Computed values

According to DFT-r2SCAN, Th₂EuAs₂ (R-3m) has a density of 8.43 g/cm³, an energy above competing phases of 204 meV/atom, a cohesive energy of 5.08 eV/atom and a states at Fermi level of 0.32 per eV per atom.
At the r²SCANh level, Ag₆SrO₈ (Fm-3m) shows a net magnetic moment of 0.04 μB/atom.
According to DFT-r2SCAN, Al₂FeMn (I4/mmm) has a volume of 13.4 Å³/atom.
At the r²SCAN+U level, CoMn2TcO6 (P21/c) shows a volume of 10.6 Å³/atom.
According to DFT-HSE06, Na₂K₃Se₄I (R3m) has a calculated band gap of 1.88 eV.
At the r²SCANh level, Mg₃BaS₄ (I-42m) shows a calculated band gap of 3.45 eV.
At the r²SCAN+rVV10 level, Co₂OHF₃ (P-3m1) shows a largest atomic moment of 2.62 μB, a magnetisation of 0.00 T and a lead of parallel spins over the best other order of -12 meV per magnetic atom.
According to PBEsol+DMFT at 600 K, paramagnetic, TcLi₂Br₆ (C2/m) (double counting: following, kelvin: 600) has a paramagnet's largest lasting local moment along one axis by DMFT of 2.8 μB and a largest instantaneous local moment along one axis by DMFT of 3.05 μB.